Compound; Space group; Method; Real part of the dielectric constant at a wavelength of 633 nm; Absorptive part ε_2 of the complex permittivity for 633 nm light
Mg4IrPt3; P4/mmm; r²SCAN; -14; 20
CaYGa; Cmcm; r²SCAN; -0.28; 12
HfTaNb3; Cmcm; r²SCAN; -6.3; 9.4
Y2Rh3Zn; R-3m; r²SCAN; 1.7; 23
Sr2Pd5Sb2; P4/mmm; r²SCAN; 3.9; 9.7
LaAuGa; Pnma; r²SCAN; 0.31; 18
Hf2Rh5Al; Pbam; r²SCAN; 14; 23
TiNiPtGa; I-4m2; r²SCAN; 13; 24
SrPdSi; P213; r²SCAN; 1.4; 19
Ti2MnCu; P4/mmm; r²SCAN; -3.5; 14
SrAuZn2In; Imm2; r²SCAN; -15; 16
SrPdAuGa2; P4/nmm; r²SCAN; -16; 16
Pd3Pt3Sn2; Pmmm; r²SCAN; -3.3; 40
Ta2Cr3Ge; P63/mmc; r²SCAN; 2.7; 33
AgBiVO5; C2/c; r²SCAN; 4.4; 1.0
La2IrPd; P21/m; r²SCAN; 6.9; 21